## Ag3AsS4 (space group I-42m)
TM results
formation energy: 0.0 eV per atom